Task: estimate the SevenNet-0 (machine-learned potential) result for a neutral gold vacancy (V$_{\mathrm{Au}}$) (next to 2 Ag, 8 Au and 2 Zr) in monoclinic ZrAu$_{6}$Ag [C2/m] (32-atom cell, from the pure elements).
Answer: E$_{f}$ 0.7 eV

Task: estimate the PET-OMat-S (machine-learned potential) result for a neutral Ni vacancy (next to 4 Co and 8 Ni) in CoNi6Sb [P4/mmm] (32-atom cell, from the pure elements).
Answer: E$_{f}$ 1.8 eV

Task: estimate the PBEsol result for neutral hydrogen at an interstitial site (H$_{\mathrm{i}}$) in rhombohedral Cd$_{3}$InAlO$_{6}$ [R3m] (33-atom cell, from the pure elements) (remark: doubtful).
Answer: E$_{f}$ -0.3 eV

Q: What does rVV10 give for a neutral selenium vacancy (V$_{\mathrm{Se}}$) (site 3 of 6) in monoclinic TaW$_{3}$S$_{2}$Se$_{6}$ [Pm] (24-atom cell, from the pure elements)?
A: The E$_{f}$ is 2.4 eV.

Task: estimate the LDA result for a neutral mercury vacancy (V$_{\mathrm{Hg}}$) in tetragonal Hg$_{2}$SiTe$_{4}$ [I$\bar{4}$2m] (35-atom cell, from the pure elements) (remark: doubtful: it includes the strain energy of another functional's geometry).
Answer: E$_{f}$ 1.8 eV

Q: What does WC give for a neutral oxygen vacancy (V$_{\mathrm{O}}$) (site 1 of 4) in trigonal TiSi$_{3}$O$_{8}$ [P3] (36-atom cell, from the pure elements) (remark: doubtful: it includes the strain energy of another functional's geometry)?
A: The E$_{f}$ is 5.3 eV.

Task: estimate the BEEF-vdW result for a neutral cadmium vacancy (V$_{\mathrm{Cd}}$) (site 2 of 4) in monoclinic Cd$_{2}$ZnSSe$_{2}$ [Pm] (48-atom cell, from the pure elements) (remark: doubtful: it includes the strain energy of another functional's geometry).
Answer: E$_{f}$ 2.4 eV

Task: estimate the MACE-MPA-0+D3(BJ) (machine-learned potential) result for a neutral cobalt vacancy (V$_{\mathrm{Co}}$) (9-fold site) in hexagonal Hf$_{2}$Co$_{12}$Si$_{7}$ [P$\bar{6}$] (42-atom cell, from the pure elements).
Answer: E$_{f}$ 2.2 eV

Task: estimate the r2SCAN+SOC result for the neutral strontium self-interstitial (Sr$_{\mathrm{i}}$) in monoclinic Sr$_{2}$CaPt$_{8}$Pd [C2/m] (36-atom cell, from the pure elements) (remark: doubtful: it includes the strain energy of another functional's geometry).
Answer: E$_{f}$ 1.7 eV

Q: What does r2SCAN give for a neutral indium vacancy (V$_{\mathrm{In}}$) (site 2 of 8) in monoclinic In$_{4}$P$_{2}$AsSb [Cm] (32-atom cell, from the pure elements) (remark: doubtful)?
A: The E$_{f}$ is 3.3 eV.

Task: estimate the LDA result for a neutral zinc vacancy (V$_{\mathrm{Zn}}$) in tetragonal MgCdZn$_{2}$O$_{4}$ [P$\bar{4}$2m] (32-atom cell, from the pure elements) (remark: doubtful: it includes the strain energy of another functional's geometry).
Answer: E$_{f}$ 6.0 eV

Task: estimate the PBEsol result for a neutral In-on-Cu antisite in LiCuIn2S4 [I-4] (40-atom cell, from the pure elements).
Answer: E$_{f}$ 1.6 eV

Q: What does HSE06 give for a neutral bismuth vacancy (V$_{\mathrm{Bi}}$) in orthorhombic Cs$_{2}$LiBi [Cmcm] (32-atom cell, from the pure elements) (remark: doubtful: it includes the strain energy of another functional's geometry)?
A: The E$_{f}$ is 3.0 eV.

Q: What does HSE06 give for a neutral lead antisite on the selenium site (Pb$_{\mathrm{Se}}$) in tetragonal Li$_{2}$PbGeSe$_{4}$ [I$\bar{4}$2m] (32-atom cell, from the pure elements) (remark: doubtful: it includes the strain energy of another functional's geometry)?
A: The E$_{f}$ is 2.8 eV.

Q: What does HSE06 give for a neutral silicon vacancy (V$_{\mathrm{Si}}$) in tetragonal MoNi$_{2}$Si$_{2}$ [P4/mbm] (30-atom cell, from the pure elements) (remark: doubtful: it includes the strain energy of another functional's geometry)?
A: The E$_{f}$ is 2.9 eV.

Task: estimate the HSE06 result for a neutral titanium vacancy (V$_{\mathrm{Ti}}$) (site 2 of 4) in monoclinic Ti$_{7}$CuAl$_{6}$ [P2/m] (28-atom cell, from the pure elements) (remark: doubtful: it includes the strain energy of another functional's geometry).
Answer: E$_{f}$ 2.0 eV

Q: What does MS-B86bl give for a neutral selenium vacancy (V$_{\mathrm{Se}}$) in tetragonal ScGeSe [P4/nmm] (24-atom cell, from the pure elements) (remark: doubtful: it includes the strain energy of another functional's geometry)?
A: The E$_{f}$ is 2.0 eV.

Q: What does vdW-DF-cx give for a neutral indium antisite on the antimony site (In$_{\mathrm{Sb}}$) (site 1 of 3) in monoclinic In$_{3}$Al$_{4}$As$_{4}$Sb$_{3}$ [Cm] (42-atom cell, from the pure elements) (remark: doubtful: it includes the strain energy of another functional's geometry)?
A: The E$_{f}$ is 2.0 eV.

Task: estimate the MS-B86bl result for a neutral tellurium antisite on the sulfur site (Te$_{\mathrm{S}}$) (site 5 of 7) in monoclinic ordered MoS$_{1.75}$Te$_{0.25}$ [Cm] (24-atom cell, from the pure elements) (remark: doubtful: it includes the strain energy of another functional's geometry).
Answer: E$_{f}$ 0.9 eV

Q: What does r2SCAN give for a neutral manganese antisite on the bismuth site (Mn$_{\mathrm{Bi}}$) in trigonal CaMn$_{2}$Bi$_{2}$ [P$\bar{3}$m1] (30-atom cell, from the pure elements)?
A: The E$_{f}$ is 3.4 eV.

Task: estimate the PBEsol result for a neutral niobium vacancy (V$_{\mathrm{Nb}}$) in monoclinic NbAu$_{2}$Ag [Cm] (36-atom cell, from the pure elements).
Answer: E$_{f}$ 1.5 eV

Q: What does LDA give for a neutral mercury antisite on the tellurium site (Hg$_{\mathrm{Te}}$) (next to 1 Cd and 3 Hg) in trigonal CdHgSeTe [P3m1] (32-atom cell, from the pure elements) (remark: doubtful: it includes the strain energy of another functional's geometry)?
A: The E$_{f}$ is 2.6 eV.

Q: What does r2SCAN+SOC give for a neutral Zr-on-Sb antisite in Zr6GeSb2 [P31m] (27-atom cell, from the pure elements) (remark: doubtful: it includes the strain energy of another functional's geometry)?
A: The E$_{f}$ is 4.0 eV.

Q: What does r2SCAN give for a neutral copper antisite on the palladium site (Cu$_{\mathrm{Pd}}$) (site 3 of 3) in monoclinic CaPd$_{6}$Cu$_{6}$ [C2/m] (26-atom cell, from the pure elements)?
A: The E$_{f}$ is 0.5 eV.